Task: estimate the DFT (r2SCAN) result for the neutral Hg vacancy in YHg in Pm3̄m, #221 (32-atom cell, Y-rich).
Answer: formation energy 0.51 eV

Q: What does SevenNet-0 (machine-learned potential) give for the neutral I vacancy in a sheet of PbFI (under +1.5% of biaxial strain in its plane, 24-atom cell, from the pure elements)?
A: The formation energy is 1.63 eV.

Task: estimate the SevenNet-0 (machine-learned potential) result for a neutral Mg interstitial in Mg₂NCl in R3̄m, #166 (28-atom cell, from the pure elements).
Answer: formation energy 2.83 eV

Task: estimate the DFT (PBEsol) result for the neutral O vacancy (site 4 of 4) in GeSiO₄ in Pc, #7 (24-atom cell, from the pure elements).
Answer: formation energy 3.99 eV

Task: estimate the SevenNet-0 (machine-learned potential) result for a neutral O vacancy (2-fold site) in Rb3As5O9 in P31m (34-atom cell, from the pure elements).
Answer: formation energy 3.14 eV

Q: What does DFT (PBEsol) give for a neutral Si vacancy (site 2 of 4) in HfTiSi4 in P21/m (24-atom cell, from the pure elements)?
A: The formation energy is 1.74 eV.

Q: What does DFT (PBE) give for a neutral B interstitial in FeB-type TiSi in Pnma (32-atom cell, Si-rich) (remark: doubtful: it includes the strain energy of another functional's geometry)?
A: The formation energy is 1.53 eV.

Q: What does SevenNet-l3i5 (machine-learned potential) give for a neutral Ti-on-Zr antisite in HfZr₂TiO₈ in P4̄2m, #111 (24-atom cell, from the pure elements)?
A: The formation energy is 1.60 eV.